{"formula": "α-Al2O3 (surface orientation (0001), no adsorbates)", "case": "ordered monolayer of the thiol C11H24S (R-SH → RS* + H*, R = undecyl, H* on a surface anion), 1-molecule cell, 2.56 molecules/nm²", "xc": "rev-vdW-DF2", "remark": "this kind of calculation missed its lab check", "film thickness from the topmost atom of the uncoated substrate to the topmost atom of the monolayer, ignoring hydrogen [angstrom]": 8.0}
{"formula": "bare monoclinic HfO2(-111) substrate", "case": "ordered monolayer of the thiol C10H5F17S (R-SH → RS* + H*, R = 1H,1H,2H,2H-perfluorodecyl, H* on a surface anion), 1-molecule cell, 2.29 molecules/nm²", "xc": "rev-vdW-DF2", "remark": "this kind of calculation missed its lab check", "film thickness from the topmost atom of the uncoated substrate to the topmost atom of the monolayer, ignoring hydrogen [angstrom]": 9.9}